Computed values

At the DFT (PBE) level, Fe8Co7Ni intermetallic in P4/mmm (+1% (001) biaxial strain) shows an a-axis lattice constant of 2.876 angstrom, a unit cell dimension c of 22.46 angstrom, a crystallographic density Dx of 8.206 g/cm³, a mean NN distance of 2.468 angstrom, a shortest bond length from Co to its first coordination sphere of 2.455 angstrom and a longest Co–neighbour distance in the first coordination sphere of 2.477 angstrom. According to PBE+D3(BJ), VSnS3Se in P3m1 has an a-axis lattice constant of 3.503 angstrom, a unit cell dimension c of 11.67 angstrom, a crystallographic density Dx of 4.618 g/cm³ and a mean NN distance of 2.489 angstrom. At the DFT (PBEsol) level, the lithium indium hafnium oxide LiInHf2O6 in Pmm2 shows an a-axis lattice constant of 3.545 angstrom, a length of lattice vector b of 7.933 angstrom, a unit cell dimension c of 4.967 angstrom, a crystallographic density Dx of 6.831 g/cm³ and a mean NN distance of 2.002 angstrom. According to DFT (r2SCAN), Mg2SnSiN4 in C2 (pressurized to 8 GPa) has an a-axis lattice constant of 9.913 angstrom, a length of lattice vector b of 4.636 angstrom, a unit cell dimension c of 9.129 angstrom, a crystallographic density Dx of 4.497 g/cm³, a mean NN distance of 1.867 angstrom and a shortest bond length from Mg to its first coordination sphere of 2.021 angstrom.